Calculated properties

monoclinic BrHK2S [P21/m, no. 11]; DFT (r2SCAN); energy of formation -1.4 eV per atom
cubic In4N3P [P-43m, no. 215]; DFT (r2SCAN); lowest optical phonon at the zone centre (negative if imaginary) 97.73 cm⁻¹; mean lattice thermal conductivity at 300 K 34.40 W/(m K); mean lattice thermal conductivity at 300 K with a single isotope of each element 34.51 W/(m K)